DFT results

| Crystal | Symmetry | Method | Result |
|---|---|---|---|
| Li4Nd3Ge4 | Immm | DFT (r2SCAN) | interband imaginary permittivity ε″ at 0.5 eV 25; interband imaginary permittivity ε″ at 0.75 eV 18; interband imaginary permittivity ε″ at 1 eV 15; interband imaginary permittivity ε″ at 1.25 eV 14; interband imaginary permittivity ε″ at 1.5 eV 14; interband imaginary permittivity ε″ at 2 eV 16 |
| C6H10N2S2 | C2/c | r²SCAN+rVV10 | number of electrons in occupied 2p states per C atom 2.8; band center ε_2p − E_VBM of occupied C states -6.11 eV; number of electrons in occupied 1s states per H atom 0.7; band center ε_1s − E_VBM of occupied H states -5.98 eV; number of electrons in occupied 2p states per N atom 3.0; band center ε_2p − E_VBM of occupied N states -5.91 eV |